compound  system  method  remark  result
Si₂₇C₁₈O₄₅H₅₄ model of organosilicate glass (SiCOH) with a methyl-to-silicon ratio of 2:3  reaction Si-CH3 + HCl → Si-Cl + CH4 of one molecule with one Si-CH3 bond, initial state with the molecule beside one typical 1.85 Å bond, which joins the target Si (neighbors: 3 O, 1 C) to the leaving C (neighbors: 3 H, 1 Si, angles to this bond 108°, 112° and 113°)  r2SCAN+rVV10  the glass is a bond-switching model  q_Bader(attacked Si) 3.15 e; q_Bader(leaving C) -0.82 e; Bader effective charge of the Cl atom originating from the molecule -0.41 e; net Bader charge on the transferring H 0.38 e
hydrogenated amorphous SiCN with 39 atomic percent hydrogen (simulated as Si₃₆N₂₂C₂₈H₅₄)  reaction Si-N + HCl → Si-Cl + H-N of one molecule with one Si-N bond, at one 1.77 Å bond picked for a low transition state, with the attacked Si bonded to 1 H, 1 N and 2 C, and the leaving N to 1 H and 2 Si at angles of 114° and 121° to the bond, before the molecule comes  r2SCAN+rVV10  the glass is a bond-switching model  q_Bader(attacked Si) 2.83 e; q_Bader(leaving N) -1.95 e
Si₂₂C₂₂O₃₃H₆₆ supercell representing low-k OSG (SiCOH) with one terminal methyl per Si  reaction Si-O + H2 → Si-H + H-O of one molecule with one Si-O bond, initial state with the molecule adjacent, one site selected for a low TS, site geometry: d(Si–O) = 1.63 Å, ∠Si–O–Si = 132°, neighbors: 3 O + 1 C (attacked Si), 2 Si (leaving O)  r2SCAN+rVV10  the glass is a bond-switching model  q_Bader(attacked Si) 3.16 e; q_Bader(leaving O) -1.64 e; net Bader charge on the reacting molecule's attacking H -0.02 e; net Bader charge on the transferring H 0.02 e
amorphous SiO2 with one OH group to six Si (modelled as Si36O75H6)  reaction Si-OH + HF → Si-F + H2O of one molecule with one Si-OH bond, at one 1.6 Å bond picked for a low product, with the attacked Si bonded to 4 O, and the leaving O to 1 H and 1 Si at an angle of 118° to the bond, before the molecule comes  r2SCAN+rVV10  the glass is a bond-switching model  q_Bader(attacked Si) 3.27 e; q_Bader(leaving O) -1.48 e
hydrogenated amorphous silicon nitride (a-SiN:H, 20 at.% H, Si₄₄N₆₂H₂₆ supercell)  reaction Si-H + HBr → Si-Br + H2 of one molecule with one Si-H bond, at one 1.48 Å bond picked for a low transition state, with the attacked Si bonded to H at 1.48, N at 1.74, N at 1.75 and N at 1.78 Å, and the leaving H to 1 Si, in the product  r2SCAN+rVV10  the glass is a bond-switching model  q_Bader(attacked Si) 2.97 e; Bader effective charge of the Br atom originating from the molecule -0.70 e
amorphous SiBCN with 8% H (modelled as Si28B24N54C8H10)  reaction Si-N + H2O → Si-OH + H-N of one molecule with one Si-N bond, at one 1.71 Å bond picked as typical, with the attacked Si bonded to 3 N and 1 C, and the leaving N to 1 H and 2 Si at angles of 114° and 128° to the bond, with the molecule beside it, before it reacts  r2SCAN+rVV10  the glass is a bond-switching model  q_Bader(attacked Si) 3.03 e; q_Bader(leaving N) -2.00 e; Bader effective charge of the O atom originating from the molecule -1.25 e; net Bader charge on the transferring H 0.61 e
amorphous Si2N2O  reaction Si-O + HF → Si-F + H-O of one molecule with one Si-O bond, at one 1.63 Å bond picked for a low transition state, with the attacked Si bonded to 3 O and 1 N, and the leaving O to 2 Si at an angle of 120° to the bond, with the molecule beside it, before it reacts  r2SCAN+rVV10  a learned potential made the glass  q_Bader(attacked Si) 3.19 e; q_Bader(leaving O) -1.62 e; Bader effective charge of the F atom originating from the molecule -0.80 e; net Bader charge on the transferring H 0.75 e
amorphous Si4O5N2  reaction Si-N + NH3 → Si-NH2 + H-N of one molecule with one Si-N bond, at one 1.71 Å bond picked as typical, with the attacked Si bonded to 4 N, and the leaving N to 3 Si at angles of 113° and 129° to the bond, before the molecule comes  r2SCAN+rVV10  a learned potential made the glass  q_Bader(attacked Si) 3.10 e; q_Bader(leaving N) -2.32 e